Simulation summary

Formula & Symmetry & Case & Functional & Remark & Highest Γ-point phonon frequency [cm-1] \\
\hline
TaCoRh & C2/m & under biaxial strain of -1% in the (001) plane & GGA-PBEsol & without LO-TO splitting & 256 \\
AuGeSb & P2$_1$3 & cell parameters taken from AuSnSb & PET-OMat-S (machine-learned potential) & without LO-TO splitting & 139 \\
CdZn2STe2 & I-4m2 & -3% uniaxial strain along [001] & Stillinger-Weber (force field) & without LO-TO splitting & 401 \\
Ta$_3$PtN & Pm$\bar{3}$m & - & BEEF-vdW & without LO-TO splitting & 636 \\
Cu2HgTiS4 & I-42m & - & GGA-PBEsol & without LO-TO splitting & 410 \\
Pd5Al & C2/m & on the lattice of Pd5Sn & PET-MAD-S 1.6 (machine-learned potential) & without LO-TO splitting & 194 \\
Ti$_5$VNiPd & Pmm2 & under biaxial strain of +1.5% in the (100) plane & PET-OMat-S (machine-learned potential) & without LO-TO splitting & 305 \\
AgAcPb$_2$Se$_4$ & I4/mmm & on the lattice of NaAcPb2Se4 & GGA-PBEsol & without LO-TO splitting & 156 \\
SrNi$_3$Si$_2$ & P6/mmm & - & SevenNet-0 (machine-learned potential) & without LO-TO splitting & 351 \\
Zr$_4$PdAg & Cmmm & - & HSE06 hybrid DFT & without LO-TO splitting & 228 \\
NbPdGe & I4/mmm & - & GGA-PBEsol & without LO-TO splitting & 267 \\
Hg$_3$ZnS$_4$ & Amm2 & 2 GPa & Stillinger-Weber (force field) & without LO-TO splitting & 431 \\
O1-nickel dioxide & P$\bar{3}$m1 & uniaxially strained by -0.8% along [1$\bar{1}$00] & rVV10 & doubtful: it relaxed to a cell whose proportions differ from the given one's by over 8%; without LO-TO splitting & 616 \\
FePt5 & Cmmm & - & GGA-PBEsol & without LO-TO splitting & 204 \\
Ba3InN3 & P63/m & - & r2SCAN meta-GGA & without LO-TO splitting & 519 \\
ZrTiNSe & R3m & - & PET-OMat-S (machine-learned potential) & without LO-TO splitting & 468 \\
TiAs & P4/nmm & - & PET-MAD-S 1.6 (machine-learned potential) & doubtful; without LO-TO splitting & 267 \\
BaBeGeO4 & Cm & - & SevenNet-0+D3(BJ) (machine-learned potential) & without LO-TO splitting & 845 \\
Cu$_4$TiTe$_4$ & I$\bar{4}$2m & uniaxially strained by +1.5% along [110] & r2SCAN meta-GGA & without LO-TO splitting & 280 \\
MoNiSi2 & P4/nmm & - & GGA-PBEsol & without LO-TO splitting & 457 \\
PbCd$_2$STe$_2$ & P3m1 & - & r2SCAN meta-GGA & without LO-TO splitting & 237 \\
Zr$_2$MgAl & Pmmm & - & GGA-PBEsol & without LO-TO splitting & 274 \\
SnWMoSe$_6$ & Cm & cell parameters taken from SnWMoS$_6$ & r2SCAN+rVV10 & without LO-TO splitting & 333 \\
Al2RuPd & Fm-3m & - & r2SCAN meta-GGA & without LO-TO splitting & 324 \\